DFT results

crystal, system, theory, remark, result
"t-Hf0.5Zr0.5O2 (101) slab in vacuum (P42/nmc, 6 cation layers)", "indexed on a 3.6 × 3.6 × 5.2 Å cell, Hf and Zr in alternate planes, bare, doped with 1 Be for Hf and 1 O vacancy per 45 Å² cell, dopants in the outermost cation layer", PBEsol on r²SCAN+rVV10 geometries, not checked against measurements; the doped film is only metastable, "solution energy per Be, taking up wurtzite BeO and giving off monoclinic HfO2 0.939 eV per Be; Δ(E_vac,near − E_vac,far) on doping (faces near to and far from the dopants) -0.09 eV"
a free-standing (-111) film of 6 cation layers cut from monoclinic (P21/c) ZrO2, "bare, doped with 1 Be for Zr and 1 O vacancy per 44 Å² cell, dopants in the middle layers", r²SCAN on r²SCAN+rVV10 geometries, not checked against measurements, "solution energy per Be, taking up wurtzite BeO and giving off monoclinic ZrO2 3.039 eV per Be; absolute change on doping in the vacuum-level difference between the two faces 0.31 eV"
"slab model of the orthorhombic Pca21 HfO2 (100) surface (free-standing, 6 cation layers)", "polar axis c, 1×2 cell, bare, doped with 1 Be for Hf and 1 O vacancy per 51 Å² cell, dopants in the middle layers", LDA on r²SCAN+rVV10 geometries, not checked against measurements; the doped film is only metastable; includes a rearrangement of a face, "solution energy per Be, taking up wurtzite BeO and giving off monoclinic HfO2 2.109 eV per Be; absolute change on doping in the vacuum-level difference between the two faces 0.14 eV"